Computed values

Within DFT (r2SCAN), a (101) slab of CaCoNiSi2 [I-4m2] (top layer Ca, then Co and, on the other side, top layer Ni, then Si) is found to have a mean surface energy of 1.74 J/m² and a mean tensile surface stress averaged over directions of 0.7 N/m.
Within r²SCAN+rVV10 with HSE06 band edges, a native Sr interstitial (Sr_i) in SrMg2As2 [P-3m1] (at the defect's most favorable μ limit) (remark: further charges may be stable) is found to have a formation energy with Fermi level in mid gap of 1.67 eV.
Within r²SCAN with HSE06 band edges, a substitutional K impurity at the Ba site (KBa) in Ba3Al(BO3)3 [R-3] (at the defect's most favorable μ limit) (remark: further charges may be stable) is found to have a formation energy with Fermi level at valence band top (charge 0) of 1.19 eV and a formation energy with Fermi level at valence band top (charge -1) of 2.54 eV.
An As vacancy (VAs) in SbAsSe3 [Pnma] (at the defect's most favorable μ limit) was studied in r²SCAN+rVV10 with HSE06 band edges, where its formation energy with Fermi level at valence band top (charge +1) equals 0.56 eV, its formation energy with Fermi level at valence band top (charge 0) equals 1.35 eV, its formation energy with Fermi level at valence band top (charge -1) equals 1.53 eV, its formation energy with Fermi level at valence band top (charge -2) equals 2.08 eV and its formation energy with Fermi level at valence band top (charge -3) equals 2.15 eV.
The C–C complex (CO–CO) in α-aluminum(III) oxide was studied in hybrid DFT (HSE06) (remark: C_O–C_O(+6) may not be converged; C_O–C_O(+4) may not be converged; the host may rearrange around C_O–C_O(+4); a level of C_O–C_O may be missing), where its transition level above valence band (+6/+4) equals 0.80 eV and its transition level below conduction band (+6/+4) equals 7.30 eV.
Within r²SCAN with HSE06 band edges, a H interstitial (H_i) in Nb2P4O15 [P2_1] (at the defect's most favorable μ limit) is found to have a formation energy with Fermi level in mid gap of -0.71 eV.
Within DFT (r2SCAN), a (110) slab of type-I clathrate Ba4Si23 (top layer half a layer of BaSi, then Si) is found to have a work function of 3.7 eV.
Within DFT (r2SCAN), a (101) slab of Zr3Te [I-4] (top layer Te, then Zr) is found to have a mean surface energy of 1.27 J/m² and a mean tensile surface stress averaged over directions of 1.9 N/m.